r²SCAN+SOC run on rhombohedral TaMo6 in R-3m finished: density of electronic states g(E) within roughly 0.2 eV on either side of the Fermi level = 0.460 states/eV per atom
EAM (force field) run on orthorhombic Ag3Cu3Pt in Cmcm, (100) in-plane biaxial strain of +0.5% finished: elastic strain energy = 0.230 meV/atom, mean in-plane normal stress in the tension-positive convention = 0.503 GPa
DFT-PBEsol run on rhombohedral Pb3SnMgTe5 in R3m finished: mean atomic volume = 31.5 Å3/atom
GLLB-SC run on monoclinic SbSe2 in C2/m, +3% (001) biaxial strain, out-of-plane dimension fixed finished: computed minimum direct band gap = 1.690 eV
DFT-HSE06 run on Ti2ZnGa3 in Cmmm, -0.5% uniaxial strain along [100] finished: mean atomic volume = 15.3 Å3/atom
r²SCAN+D3(BJ) run on monoclinic ScSb3Se4TeS in Pm, external pressure of 1.5 GPa finished: mean atomic volume = 26.1 Å3/atom
r²SCAN+D3(BJ) run on triclinic C2H18CdN2O12S2 in P-1, +1.6% (001) biaxial strain, out-of-plane dimension fixed (remark: doubtful) finished: direction-averaged hole mass mh (harmonic mean) = 4.420 mₑ
DFT-HSE06 run on Sn2VMo2Se10 in P-3m1, on the lattice of Sn2VMo2S10 finished: net magnetization = 0.08 μ_B/atom